DFT results

Task: estimate the PBE+D3(BJ) result for Mo$_4$Se$_3$ (R-3m, #166).
Answer: calculated bandgap energy 0.00 eV